| Formula | System | Method | Remark | Energy of the passivation reaction with H₂ and F₂ molecules as atom reservoirs, Fermi level at the mid-gap of Ge, exothermic < 0 [eV] | Passivation reaction energy (negative if exothermic) from HF (Fermi level at mid-gap of Ge) [eV] |
|---|---|---|---|---|---|
| a regular Ge-Ge bond with added H and F near the interface of GeO2 on Ge(001) | 1.1 Å into the Ge from interface 1 | HISS | one site in one model; not checked against measurements | -3.02 | 0.03 |